Simulation summary

BiCdO3 [R3] by r2SCAN → ρ 8.51 g/cc, formation energy with respect to competing phases 22 meV per atom, cohesive energy Ec 3.53 eV atom⁻¹
hexagonal TiTa4MoAs6 [P-6m2, No. 187] by r2SCAN → ρ 10.62 g/cc, formation energy with respect to competing phases 46 meV per atom, cohesive energy Ec 5.55 eV atom⁻¹, density of states at the Fermi level 0.31 per eV per atom
trigonal LiMgAlF6 [P-31c, No. 163] by r2SCAN → ρ 3.25 g/cc, formation energy with respect to competing phases 7 meV per atom, cohesive energy Ec 5.07 eV atom⁻¹
trigonal Re2BeB3 [P3m1, No. 156] by r2SCAN → ρ 12.08 g/cc, formation energy with respect to competing phases 188 meV per atom, cohesive energy Ec 6.50 eV atom⁻¹, density of states at the Fermi level 0.38 per eV per atom
cubic K4Ga4Ge12Si7 [P-43n, No. 218] by r2SCAN → ρ 4.17 g/cc, formation energy with respect to competing phases 4 meV per atom, cohesive energy Ec 3.64 eV atom⁻¹
rhombohedral LaAlF6 [R-3m, No. 166] by r2SCAN → ρ 5.04 g/cc, formation energy with respect to competing phases 42 meV per atom, cohesive energy Ec 5.75 eV atom⁻¹
tetragonal Ag2HgGeS4 [I-4, No. 82] by r2SCAN+rVV10 → ρ 5.61 g/cc, formation energy with respect to competing phases 5 meV per atom, cohesive energy Ec 3.21 eV atom⁻¹ [measured: Ag2HgGeS4 (orthorhombic): density 5.629 g/cm³ (X-ray density)]
BiSb3Te6 [R-3m] by r2SCAN+rVV10 → ρ 6.66 g/cc, formation energy with respect to competing phases 1 meV per atom, cohesive energy Ec 2.76 eV atom⁻¹
trigonal Mg2ZnSbAs [P3m1, No. 156] by r2SCAN → ρ 4.66 g/cc, formation energy with respect to competing phases 20 meV per atom, cohesive energy Ec 2.54 eV atom⁻¹
rhombohedral Ba13La2Ti16O48 [R3m, No. 160] by r2SCAN → ρ 5.86 g/cc, formation energy with respect to competing phases 16 meV per atom, cohesive energy Ec 6.53 eV atom⁻¹
monoclinic Sr2EuNb4O8Te [P2_1/m, No. 11] by r2SCAN → ρ 6.35 g/cc, formation energy with respect to competing phases 34 meV per atom, cohesive energy Ec 6.27 eV atom⁻¹
orthorhombic Pr2ZnGe4 [Pnma, No. 62] by r2SCAN → ρ 6.90 g/cc, formation energy with respect to competing phases 14 meV per atom, density of states at the Fermi level 0.25 per eV per atom
monoclinic ZnIn2SeS3 [P2/m, No. 10] by r2SCAN+rVV10 → ρ 4.70 g/cc, formation energy with respect to competing phases 13 meV per atom, cohesive energy Ec 3.50 eV atom⁻¹
tetragonal BaGe2TeSe4 [I4_122, No. 98] by r2SCAN+rVV10 → ρ 4.89 g/cc, formation energy with respect to competing phases 42 meV per atom, cohesive energy Ec 3.74 eV atom⁻¹
monoclinic AlHF2 [C2/c, No. 15] by r2SCAN → ρ 2.68 g/cc, formation energy with respect to competing phases 31 meV per atom, cohesive energy Ec 4.49 eV atom⁻¹
hexagonal AlBO3 [P6_322, No. 182] by r2SCAN → ρ 3.53 g/cc, formation energy with respect to competing phases 102 meV per atom, cohesive energy Ec 6.52 eV atom⁻¹